Calculated properties

1. aqueous cleavage of the Si-Cl bond of Si(OSiH3)2(OH)-Cl (a cluster model of SiO2 with leftover Cl) by F⁻, with 3 extra explicit water molecules and 1 M etchant, via an associative route: ωB97M-V/C-PCM//B3LYP-D4 (remark: this method missed its lab check) ΔG of the reactant complex vs. separated reactants (25 °C) 18.3 kJ mol⁻¹, free energy of the Si–F bond-forming transition state TS1 relative to the isolated reactants at 25 °C 19.3 kJ mol⁻¹, ΔG(separated reactants → intermediate adduct) at 25 °C -21.1 kJ mol⁻¹, ΔG_TS2 relative to the free reactants (Si-Cl breaking, T = 25 °C) -17.6 kJ mol⁻¹, ΔG of the product complex vs. separated reactants (25 °C) -66.3 kJ mol⁻¹
2. oxygen vacancy in 5:1:3 amorphous In-Ga-Zn oxide (In:Ga:Zn cation ratio), 168-atom supercell, sample 2: HSE (remark: a learned potential made the glass; not checked against measurements; the highest saddle's energy is only estimated; corrected for the glass's own relaxation) percolation threshold energy for long-range hopping above the most stable site, charge state +2 1.28 eV
3. an O vacancy near the interface of amorphous HfO2 on amorphous InGaZnO4, 5.6 Å into the amorphous HfO2 from interface 2, at a site bonded to 3 Hf, Fermi level at the VBM of amorphous InGaZnO4, against O2 molecules: HISS (remark: one site in one model; the defect moves or rebonds away from this site; a lower structure may be missing; not checked against measurements) E_form(q = +2) -4.34 eV
4. interstitial Rh in fluorinated silica glass (SiOF) containing 7% F, charge state +3, EF at midgap, averaged over the lowest-energy site of each cell: r²SCAN (remark: not checked against measurements; the glass is a bond-switching model) heat of solution relative to bulk Rh 11.33 eV, solution energy (atomic Rh reference) 5.92 eV
5. In-Ga-O in the amorphous phase (In:Ga at. ratio 3:1), O atom (bonded to 2 In and 1 Ga; 2.52 Å from the defect) at an O vacancy holding one H (charge -1; as H on metal; the missing O was bonded to 1 In and 2 Ga; nearest metals Ga at 1.7 Å, Ga at 1.9 Å, In at 2.0 Å, In at 3.2 Å and Ga at 3.2 Å): HSE06 on r2SCAN geometries (remark: such values missed their lab check; a learned potential made the glass; it may ionize in a larger cell; metals trap two of the electrons, and in HSE06 such forms are almost never as stable as charge +1) ¹⁷O C_Q 5.43 MHz
6. amorphous In-Zn oxide (In:Zn = 1:1), O atom (bonded to 1 In and 3 Zn; 1.80 Å from the defect) at interstitial H (charge -1; as a hydroxyl; nearest metals Zn at 2.2 Å, Zn at 2.4 Å, In at 2.6 Å, In at 2.6 Å and In at 2.7 Å): r²SCAN (remark: not checked against measurements; a learned potential made the glass; metals trap two of the electrons, and in HSE06 such forms are almost never as stable as charge +1; includes a lasting rearrangement of the glass; without the cell's charged background, about 0.2 eV higher per unit of positive charge; with the core hole its sign may differ) O 1s binding energy shift in the initial-state approximation, relative to the O mean in the pristine film -0.22 eV, initial-state ΔBE(O 1s) vs. the same atom without the defect -0.13 eV
7. pseudomorphic Co film on Pd(110): RPBE (remark: the same calculation in r2SCAN+rVV10 missed its lab check on wetting; the slab's magnetism may be an artefact; two layers have merged into one denser, buckled layer) layer 3 addition energy per atom, relative to the equilibrium bulk metal -0.32 eV
8. cubic Laves phase Al2La (space group Fd-3m), (001) top surface, current in that plane and perpendicular to [110], single crystal with fully diffuse surfaces: r2SCAN + a Boltzmann size-effect model (remark: not checked against measurements; its bulk resistivity comes from a calculation that missed its lab check) film resistivity ρ at t = 5 nm, T = 295 K 70.5 μΩ cm, film resistivity ρ at t = 10 nm, T = 295 K 60.8 μΩ cm, film resistivity ρ at t = 20 nm, T = 295 K 55.9 μΩ cm
9. DMATMS adsorbed on the bare Cu(111) surface, non-dissociative adsorption, θ = 1.14 nm⁻²: rev-vdW-DF2 (remark: the same calculation in r2SCAN+rVV10 missed its lab check) Ead (negative values indicate attraction to the surface) -0.70 eV
10. amorphous HfO2 with 6.7 OH per 100 Å² of surface, reaction Hf(NEtMe)4 → HfC12H32N4(H)* (in which the surface's O-H bond parts, with what it took from the surface in brackets; Hf(NEtMe)4 = tetrakis(ethylmethylamido)hafnium) at a full inhibitor layer of aniline (bound by aniline + OH* → C6H6N* + H2O; 4.2 per nm²), A = 1.19 nm², P = 10 Pa: transition-state theory on r2SCAN+rVV10 (remark: not checked against measurements; a surface atom is drawn up, over an unknown barrier; an unconfirmed saddle; crowded by its periodic images; one patch of a glass that a learned potential made; with estimated vibrations) log10 of the first-order pre-exponential factor for reaction of the adsorbed species in s⁻¹ at 250 °C 9.4, decadic logarithm of the rate coefficient in s⁻¹ for reaction out of the adsorbed state at 250 °C -9.7
11. amorphous indium gallium zinc oxide with an atomic ratio of In:Ga:Zn = 2:3:1, Ga atom (bonded to 4 O at 1.83 to 1.90 Å), quenched, defect-free, sample ID 2: HSE06 on r2SCAN geometries (remark: such values missed their lab check; a learned potential made the glass) C_Q(⁷¹Ga) 11.3 MHz
12. bare C54-TiSi2(001), surface Si atom (bonded to 2 Si and 4 Ti, and to C of the adsorbate; level with the adsorbate-free surface's top heavy atom) beside intact adsorbed HCOOH, coverage 0.64 per nm²: PBEsol ΔSCF on r2SCAN+rVV10 geometries (remark: its lab check passed, but had no case like this; the thin slab distorts; the surface is metastable, as it has a lower form) Fermi-referenced Si 2p3/2 XPS binding energy calibrated to a single measured peak 99.45 eV, Si 2p3/2 CLS relative to the substrate component 0.29 eV
13. CH3CNCH* on the Ni-terminated δ-Ni2Si(100) surface (axes b < a < c): r2SCAN+rVV10//rev-vdW-DF2 (remark: the same calculation in rev-vdW-DF2 missed its lab check) ΔE_form with CH4, NH3 and H2 gases as the energy reference 4.36 eV
14. TiSi (space group Pnma, no. 62), V_Si center: RPBE + dilute-defect thermodynamics (remark: not checked against measurements) effective defect formation energy in the stoichiometric compound at low temperature 2.07 eV
15. sapphire (Al2O3), Re_Al center: r²SCAN shortest Re–O bond length, q = +1 1.99 Å, off-center displacement of Re (charge state +1) 0.02 Å, shortest Re–O bond length, q = 0 2.02 Å, off-center displacement of Re (charge state 0) 0.03 Å, shortest Re–O bond length, q = -1 2.09 Å, off-center displacement of Re (charge state -1) 0.10 Å
16. neutral F atom interacting with a neutral Zr atom in vacuum, most stable electronic state found within the spin-unrestricted approach: scalar-relativistic r2SCAN spin-squared expectation value ⟨S²⟩ at 1 Å 3.75, spin-squared expectation value ⟨S²⟩ at 1.1 Å 3.75, spin-squared expectation value ⟨S²⟩ at 1.2 Å 3.75, spin-squared expectation value ⟨S²⟩ at 1.3 Å 0.77, spin-squared expectation value ⟨S²⟩ at 1.4 Å 0.77, spin-squared expectation value ⟨S²⟩ at 1.5 Å 3.75
17. ordered Hf0.5Zr0.5O2 (space group Cmmm, no. 65), Na_i center: HSE (remark: this charge state isn't settled) shortest Na–O bond length, q = +1 2.03 Å, shortest Na–O bond length, q = -1 2.04 Å
18. the reaction Co(Me-amd)2(g) → Co(s) + 2 CH3NCNCH3(g) + C2H4(g) + H2(g), Me-amd: N,N'-dimethylacetamidinate: ωB97M(2) with measured sublimation enthalpies (remark: the same calculation in ωB97M-V missed its lab check) reaction enthalpy ΔH at T = 298 K 2.64 eV
19. neutral Sb atom interacting with a neutral Ir atom in vacuum, most stable electronic state found within the spin-unrestricted approach: scalar-relativistic LDA (remark: unlike r2SCAN's) net number of unpaired electrons at 0.6 Å 2
20. (100) surface of HfF4, ligand transfer F* + BBr3 → Br* + BFBr2, which hands Br to a top Hf atom (originally bonded to 6 F), 1.52 nm² surface cell: transition-state theory on HSE06-D3(BJ)//r2SCAN+rVV10 (remark: r2SCAN+rVV10 missed its lab check on barriers; a lower path may exist) log10 of the rate per vacant site in s⁻¹ for barrier crossing from the gas phase, 1 Torr and 150 °C 3.2, log10 of the rate per vacant site in s⁻¹ for barrier crossing from the gas phase, 1 Torr and 250 °C 2.7, log10 of the rate per vacant site in s⁻¹ for barrier crossing from the gas phase, 1 Torr and 350 °C 2.4, log10 of the kinetic constant in s⁻¹ for the adsorbed molecule passing over the barrier at 150 °C 9.8, log10 of the kinetic constant in s⁻¹ for the adsorbed molecule passing over the barrier at 250 °C 10.5, log10 of the kinetic constant in s⁻¹ for the adsorbed molecule passing over the barrier at 350 °C 10.9
21. supported Pt_5 cluster on bare TaC(100), lowest in energy among the flat-lying isomers: r2SCAN+rVV10 shortest Pt-Pt bond length in the cluster 2.67 Å, shortest distance to a surface C atom 1.95 Å, total Bader charge of the cluster -2.12 e, ms of the cluster (Hirshfeld, net) 0.0 μ_B, adhesion energy relative to the free cluster frozen in its supported geometry (positive = bound) 16.65 eV
22. the aqueous cleavage of the Si-O bond of Si(OSiH3)F2-OSiH3 (a cluster model of SiO2) by water (helped by HF), 3 further explicit waters, etchant at 1 mol/L, an alternative to the lowest path found, associative path: r2SCAN-D4/SMD//B3LYP-D4 (remark: this method missed its lab check) largest free energy barrier at 25 °C measured from the reactants or any preceding minimum 55.5 kJ mol⁻¹
23. gas-phase ion-pair formation e⁻ + PhSH → C6H5S⁺ (SMILES [S]c1ccccc1) + H⁻ + e⁻, parent molecule: benzenethiol: ωB97M-V//ωB97X-D3(BJ) (remark: not checked against measurements; a ground state's spin is unsure) thermochemical threshold at 0 K 11.02 eV
24. Cu2O(100) with 5.6 bridging OH per nm² (a model of copper's native oxide), reaction RuO4 → RuO3* + O*, 1.43 nm² cell: rev-vdW-DF2//r2SCAN+rVV10 (remark: r2SCAN+rVV10 missed its lab check on barriers; a lower path may exist; a spin crossing wasn't calculated; a structure isn't fully relaxed; its electronic state is in doubt) energy of the transition state with respect to the separated reactants -0.37 eV
25. intermediate in the aqueous oxidation of the Si-H bond of SiH2(GeH3)-H (a cluster model of SiGe) by peracetic acid, 3 further explicit waters, etchant at 1 mol/L, multistep oxidation; at this point: adduct: ωB97M-V/SMD//B3LYP-D4 bond order (Wiberg) of the Si–H linkage to the departing fragment 0.89, net atomic charge of the silicon centre from intrinsic atomic orbitals 0.64 e, IAO atomic charge on the departing H atom -0.18 e, Wiberg bond index of the newly formed Si–O bond 0.32
26. HBr/Mo(110), clean surface, non-dissociative adsorption, θ = 0.89 nm⁻²: rev-vdW-DF2 (remark: at best metastable, as a reacted form is lower in r2SCAN+rVV10) d_min(Br_ads-Mo_surf) 2.73 Å
27. reaction PbBr⁺(g) → Pb⁺(g) + Br(g): ωB97M-V//ωB97X-D3(BJ) (remark: not checked against measurements) dissociation energy D_0 2.34 eV
28. volume diffusion of B in fcc Rh: r²SCAN (remark: this method missed its lab check) energy difference between substitutional B and the most stable state of B there 1.23 eV, interstitial B energy relative to the most stable B site there 0.00 eV
29. WSi2 (space group I4/mmm, no. 139), C11b-type, [001] tensile test with a constant 2 GPa hydrostatic tensile preload, lateral and shear stresses relaxed, stress and strain zeroed at the preload: GGA-PBEsol (remark: not checked against measurements; in r2SCAN an instability sets in before the peak) ideal tensile strength (first maximum of the true stress) 35.4 GPa, engineering strain at the peak of the tensile stress–strain curve 17.5 %
30. Al (space group Fm-3m), Ti-P pair (Ti on Al's site and P on Al's site), 108-site supercell, 2.57 Å apart, on lattice sites 2.82 Å apart, sharing 4 host neighbours: RPBE on rescaled r2SCAN geometries (remark: the same calculation in r2SCAN missed its lab check on indium's pairs in Cu and Ag; takes r2SCAN's k-mesh correction, which is too large for this functional) binding energy of the complex (positive if association is favoured) 0.152 eV
31. β-Si3N4, B_Si-C_N complex, charge -1, spin 1/2, on the N site with 3 Si at a mean 1.73 Å, about Cs symmetry, nucleus: N with 1 B at 1.62 Å and 2 Si at 1.71 to 1.72 Å, 2.65 Å from the atom with the most spin, mean of 2 alike: HSE ¹⁴N isotropic hyperfine coupling constant 7.51 MHz, nitrogen-14 anisotropic hyperfine parameter (A∥ − a)/2 1.16 MHz, ¹⁴N nuclear quadrupole coupling constant -2.51 MHz, asymmetry parameter of the electric-field-gradient (EFG) tensor 0.33, N↑ − N↓ in the atom's Voronoi cell 0.020 electrons, spin-up minus spin-down s occupation in the atom's PAW sphere 0.003 electrons
32. the gas-phase reaction Hf(NMe2)3(OSiH3) → Hf(NMe2)3 + OSiH3: CCSD(T)//PBE0-D3(BJ) (remark: not checked against measurements) bond dissociation energy at 298 K (as an enthalpy) 600.0 kJ mol⁻¹